DFT results

According to r²SCAN+U, FeVO3 (space group C2) (remark: the magnetic order is undecided) has a largest atomic moment of 3.87 μB and a magnetisation of 0.00 T. Measurements on FeVO3 (phase not stated) find a saturation moment per atom of 0.03 μB (4.2 K, at 11 kG, weak net moment, vibrating coil magnetometer).
According to r²SCAN+U, HfTi3O5 (space group P-1, No. 2) has a largest atomic moment of 0.87 μB and a magnetisation of 0.00 T.